With LAK with a full core hole on r2SCAN geometries, we obtain for an O atom (neighbours Ga at 1.92 Å (which has 4 O), Ga at 1.93 Å (6 O), In at 2.23 Å (4 O), In at 2.62 Å (7 O); 2.34 Å from the defect) at an O vacancy (charge 0; the missing O was bonded to 2 In and 1 Ga; nearest metals In at 1.5 Å, In at 1.8 Å, Ga at 1.9 Å, Ga at 3.5 Å and In at 3.6 Å) in a-In-Ga-O (cation ratio In:Ga = 2:1) (1 eV broadening, energies calibrated against the measured ZnO peak) (remark: not checked against measurements; a learned potential made the glass) an oxygen K-edge photoabsorption cross section at peak 1 of 3 of 0.94 Mb, a peak absorption cross section at the oxygen K edge (2nd peak out of 3) of 0.89 Mb and a peak absorption cross section σ_peak at the oxygen K edge (3rd peak out of 3) of 0.44 Mb.
Calculations on an O atom (neighbours In at 2.12 Å (which has 6 O), In at 2.13 Å (6 O), In at 2.21 Å (6 O), In at 2.26 Å (6 O)) in In-Ga-Zn oxide (amorphous, 2:1:3 metal atomic ratio) (quenched, defect-free, sample ID 7, 1 eV broadening applied, energy calibrant: measured ZnO peak) with LAK with a full core hole on r2SCAN geometries (remark: not checked against measurements; a learned potential made the glass) yield an oxygen K-edge photoabsorption cross section at peak 1 of 3 of 1.17 Mb, a peak absorption cross section at the oxygen K edge (2nd peak out of 3) of 0.79 Mb and a peak absorption cross section σ_peak at the oxygen K edge (3rd peak out of 3) of 0.68 Mb.
Calculations on an O atom (neighbours In at 2.01 Å (which has 5 O), In at 2.02 Å (5 O), In at 2.11 Å (6 O)) in amorphous In-Zn oxide (In:Zn = 5:1) (defect-free, quenched sample 7, rearranged to a lower form, 1 eV broadening, energy scale calibrated to ZnO's measured peak) with r2SCAN with half a core hole (remark: not checked against measurements; a learned potential made the glass) yield an oxygen K-edge photoabsorption cross section at peak 1 of 3 of 0.99 Mb, a peak absorption cross section at the oxygen K edge (2nd peak out of 3) of 0.86 Mb and a peak absorption cross section σ_peak at the oxygen K edge (3rd peak out of 3) of 0.38 Mb.
With LAK with a full core hole on r2SCAN geometries, we obtain for an O atom (neighbours Ga at 1.86 Å (which has 4 O), In at 2.06 Å (4 O), In at 2.18 Å (6 O)) in amorphous In-Ga-Zn oxide (In:Ga:Zn = 3:1:1) (defect-free, quenched sample 5, 1 eV broadening, energy scale calibrated to ZnO's measured peak) (remark: not checked against measurements; a learned potential made the glass) an oxygen K-edge photoabsorption cross section at peak 1 of 3 of 1.01 Mb, a peak absorption cross section at the oxygen K edge (2nd peak out of 3) of 0.87 Mb and a peak absorption cross section σ_peak at the oxygen K edge (3rd peak out of 3) of 0.53 Mb.
Calculations on an O atom (neighbours Ga at 1.84 Å (which has 4 O), Ga at 1.96 Å (4 O), In at 2.08 Å (4 O)) in low-density non-crystalline InGaZnO4 (mass density 4.75 g/cm³) (quenched, defect-free, sample ID 6, 1 eV broadening applied, energy calibrant: measured ZnO peak) with r2SCAN with a full core hole (remark: not checked against measurements; a learned potential made the glass) yield an oxygen K-edge photoabsorption cross section at peak 1 of 3 of 1.11 Mb, a peak absorption cross section at the oxygen K edge (2nd peak out of 3) of 0.97 Mb and a peak absorption cross section σ_peak at the oxygen K edge (3rd peak out of 3) of 0.58 Mb.
Calculations on an O atom (neighbours Ga at 1.85 Å (which has 4 O), Ga at 1.96 Å (5 O), Zn at 2.03 Å (4 O)) in a-Ga-Zn-O (cation ratio Ga:Zn = 1:1) (quenched, defect-free, sample ID 4, 1 eV broadening applied, energy calibrant: measured ZnO peak) with LAK with a full core hole on r2SCAN geometries (remark: not checked against measurements; a learned potential made the glass) yield an oxygen K-edge photoabsorption cross section at peak 1 of 2 of 1.17 Mb and a peak absorption cross section at the oxygen K edge (2nd peak out of 2) of 0.32 Mb.
Calculations on an O atom (neighbours Ga at 1.86 Å (which has 5 O), Ga at 1.93 Å (5 O), In at 2.44 Å (6 O); 2.87 Å from the defect) at an O vacancy (charge +2; the missing O was bonded to 1 In and 2 Ga; nearest metals Ga at 2.1 Å, Ga at 2.4 Å, Ga at 2.8 Å, In at 3.2 Å and Ga at 3.4 Å) in a-In-Ga-O (cation ratio In:Ga = 1:2) (1 eV broadening, energies calibrated against the measured ZnO peak) with r2SCAN with a full core hole (remark: not checked against measurements; a learned potential made the glass; includes a lasting rearrangement of the glass) yield an oxygen K-edge photoabsorption cross section at peak 1 of 4 of 0.88 Mb, a peak absorption cross section at the oxygen K edge (2nd peak out of 4) of 0.88 Mb, a peak absorption cross section σ_peak at the oxygen K edge (3rd peak out of 4) of 0.70 Mb and a photoabsorption cross-section σ at O K-edge peak 4 of 4 of 0.44 Mb.
With LAK with a full core hole on r2SCAN geometries, we obtain for an O atom (of a hydroxyl; neighbours Zn at 2.13 Å (which has 4 O), In at 2.24 Å (6 O), In at 2.40 Å (5 O); H at 0.990 Å; 0.99 Å from the defect) at interstitial H (charge +1; as a hydroxyl; nearest metals Zn at 2.2 Å, In at 2.6 Å, In at 2.7 Å, In at 2.7 Å and In at 2.9 Å) in a-In-Zn-O (cation ratio In:Zn = 1:1) (1 eV broadening, energies calibrated against the measured ZnO peak) (remark: not checked against measurements; a learned potential made the glass) an oxygen K-edge photoabsorption cross section at peak 1 of 2 of 0.91 Mb and a peak absorption cross section at the oxygen K edge (2nd peak out of 2) of 1.22 Mb.
Calculations on an O atom (neighbours Zn at 1.97 Å (which has 4 O), Zn at 2.04 Å (4 O), Zn at 2.11 Å (4 O), In at 2.11 Å (5 O)) in amorphous In-Zn oxide (In:Zn = 1:5) (defect-free, quenched sample 2, 1 eV broadening, energy scale calibrated to ZnO's measured peak) with LAK with a full core hole on r2SCAN geometries (remark: not checked against measurements; a learned potential made the glass) yield an oxygen K-edge photoabsorption cross section at peak 1 of 3 of 1.02 Mb, a peak absorption cross section at the oxygen K edge (2nd peak out of 3) of 0.96 Mb and a peak absorption cross section σ_peak at the oxygen K edge (3rd peak out of 3) of 0.44 Mb.
Calculations on an O atom (neighbours Ga at 1.87 Å (which has 4 O), Zn at 1.95 Å (4 O), In at 2.07 Å (4 O); 3.2 Å from the defect) at an O vacancy (charge +2; the missing O was bonded to 1 In and 2 Ga; nearest metals In at 1.9 Å, Ga at 2.2 Å, Ga at 2.7 Å, Ga at 3.4 Å and Ga at 3.5 Å) in In-Ga-Zn oxide (amorphous, 3:2:1 metal atomic ratio) (1 eV broadening, energies calibrated against the measured ZnO peak) with r2SCAN with half a core hole (remark: not checked against measurements; a learned potential made the glass; includes a lasting rearrangement of the glass) yield an oxygen K-edge photoabsorption cross section at peak 1 of 3 of 1.32 Mb, a peak absorption cross section at the oxygen K edge (2nd peak out of 3) of 0.54 Mb and a peak absorption cross section σ_peak at the oxygen K edge (3rd peak out of 3) of 0.45 Mb.
Calculations on an O atom (neighbours Ga at 1.81 Å (which has 4 O), Zn at 1.83 Å (3 O), Zn at 1.96 Å (4 O); 2.87 Å from the defect) at an O vacancy (charge +2; the missing O was bonded to 1 In, 1 Ga and 1 Zn; nearest metals Zn at 2.4 Å, Ga at 2.8 Å, In at 2.9 Å, Ga at 3.1 Å and Ga at 3.2 Å) in In-Ga-Zn oxide (amorphous, 1:2:1 metal atomic ratio) (1 eV broadening, energies calibrated against the measured ZnO peak) with r2SCAN with half a core hole (remark: not checked against measurements; a learned potential made the glass) yield an oxygen K-edge photoabsorption cross section at peak 1 of 3 of 1.36 Mb, a peak absorption cross section at the oxygen K edge (2nd peak out of 3) of 1.07 Mb and a peak absorption cross section σ_peak at the oxygen K edge (3rd peak out of 3) of 0.47 Mb.
With LAK with a full core hole on r2SCAN geometries, we obtain for an O atom (neighbours Ga at 1.88 Å (which has 5 O), Ga at 2.01 Å (5 O), Ga at 2.03 Å (5 O), Zn at 2.18 Å (5 O)) in In-Ga-Zn oxide (amorphous, 1:3:2 metal atomic ratio) (quenched, defect-free, sample ID 7, 1 eV broadening applied, energy calibrant: measured ZnO peak) (remark: not checked against measurements; a learned potential made the glass) an oxygen K-edge photoabsorption cross section at peak 1 of 2 of 1.37 Mb and a peak absorption cross section at the oxygen K edge (2nd peak out of 2) of 0.79 Mb.
With r2SCAN with a full core hole, we obtain for an O atom (neighbours Ga at 1.84 Å (which has 4 O), Zn at 1.92 Å (4 O), In at 2.26 Å (5 O)) in In-Ga-Zn oxide (amorphous, 1:4:1 metal atomic ratio) (quenched, defect-free, sample ID 5, 1 eV broadening applied, energy calibrant: measured ZnO peak) (remark: not checked against measurements; a learned potential made the glass) an oxygen K-edge photoabsorption cross section at peak 1 of 4 of 1.02 Mb, a peak absorption cross section at the oxygen K edge (2nd peak out of 4) of 0.77 Mb, a peak absorption cross section σ_peak at the oxygen K edge (3rd peak out of 4) of 0.44 Mb and a photoabsorption cross-section σ at O K-edge peak 4 of 4 of 0.47 Mb.
Calculations on an O atom (neighbours Ga at 1.82 Å (which has 4 O), Ga at 1.97 Å (5 O), In at 2.19 Å (5 O)) in a-In-Ga-O (cation ratio In:Ga = 1:5) (quenched, defect-free, sample ID 4, 1 eV broadening applied, energy calibrant: measured ZnO peak) with LAK with a full core hole on r2SCAN geometries (remark: not checked against measurements; a learned potential made the glass) yield an oxygen K-edge photoabsorption cross section at peak 1 of 4 of 0.83 Mb, a peak absorption cross section at the oxygen K edge (2nd peak out of 4) of 1.10 Mb, a peak absorption cross section σ_peak at the oxygen K edge (3rd peak out of 4) of 0.69 Mb and a photoabsorption cross-section σ at O K-edge peak 4 of 4 of 0.37 Mb.